First-principles data

| Formula | Symmetry | Method | Index of refraction for a-polarized light (589 nm) | n_b(589 nm) | Refractive index along the c axis at 589 nm |
|---|---|---|---|---|---|
| Li2AgSnF8 | #65 | r²SCAN shifted to the HSE06 gap | 1.89 | 1.48 | 1.52 |